Simulation summary

Formula & Space group & Case & Functional & Remark & Result & measured \\
\hline
Bi2 S3 & - & $\mathrm{Sb_{S}}$ (3-fold site) in a sheet, on 1 of 18 sublattice sites & GGA-PBEsol & - & net μ$_{spin}$ per cell 1 Bohr magnetons; maximum local spin moment 0.289 Bohr magnetons & - \\
InGaAlAs3 & Imm2 & (010) surface, 6.2 Å film & GGA-PBE & - & IP 4.9 eV & - \\
C2 In2 Na1 Tl1 & P$\bar{6}$m2, #187 & $\mathrm{Zn_{Tl}}$, on 1 of 4 sublattice sites & WC & - & DOS within ~0.4 eV of E$_F$ 0.275 states/eV per atom & - \\
ordered Cd$_{0.5}$Zn$_{0.5}$Te & P3m1, #156 & boron-for-zinc substitution, +1.5% (0001) epitaxial strain, dopant fraction 1/9 & revTPSS & doubtful & net μ$_{spin}$ per cell 0.498 Bohr magnetons; maximum local spin moment 0.087 Bohr magnetons & - \\
Au1 Rb1 & Pm$\bar{3}$m, #221 & $\mathrm{Zn_{Au}}$, on 1 of 16 sublattice sites & HSE03 & doubtful & net μ$_{spin}$ per cell 1 Bohr magnetons & - \\
Pt5 Si1 Tl1 & P4/mmm, #123 & neutral $\mathrm{Pt_{i}}$, biaxial ε$_∥$ = +2.25%, (001) plane in the ordered lattice's basis, cell size 28 atoms & GGA-PBEsol & - & maximum host-atom displacement 0.157 Å & - \\
(010) C1 Ca4 I2 Te1 surface & C2/m, #12 & t$_{film}$ = 8.3 Å & GGA-PBE & - & IP 3.2 eV & - \\
stishovite (SiO$_2$) & - & (110)-oriented surface, t$_{film}$ = 8.9 Å & GGA-PBEsol & - & CBM depth below vacuum 4.2 eV & SiO2 (phase not stated): electron affinity = 0.9 eV \\
(0001) Ge1 Ti1 surface & P6$_3$/mmc, #194 & t$_{film}$ = 15.2 Å & GGA-PBE & - & calculated band gap 0.0 eV & - \\
In2Te3 & R-3m & sheet, 1 layer & PBE+D3(BJ) & - & cleavage energy 0.5 J/m² & - \\
(100) As2 Ga3 P1 surface & Imm2, #44 & t$_{film}$ = 4.0 Å & revPBE & doubtful: it includes the strain energy of another functional's geometry & surface energy 0.4 J/m² & - \\
Ba2YNbO6 & Fm-3m & - & LAK & doubtful: it includes the strain energy of another functional's geometry & formation energy -3.5 eV atom⁻¹ & - \\
Mn1 Ni6 Pt1 & Fm$\bar{3}$m, #225 & $\mathrm{Fe_{Mn}}$, on 1 of 4 sublattice sites & GGA-PBEsol & - & DOS within ~0.4 eV of E$_F$ 1.183 states/eV per atom; spin polarization near E$_F$ -35.44 %; net μ$_{spin}$ per cell 29.05 Bohr magnetons; maximum local spin moment 3.465 Bohr magnetons & - \\
Rh3 Si2 & - & (0001) slab, approximately 10 Å thick, with Pt on the outermost Rh sites & GGA-PBE & - & E$_{vac}$ − E$_F$ 4.8 eV & - \\
CdHgSSe & P3m1 & (11-20) surface, 8.5 Å film & PET-MAD-S 1.6 (machine-learned potential) & - & surface energy 0.3 J/m² & - \\
rock salt LiBr & - & neutral $\mathrm{V_{Li}}$, lithium-rich, 54 atoms/cell & GGA-PBE & - & formation enthalpy 4.0 eV & - \\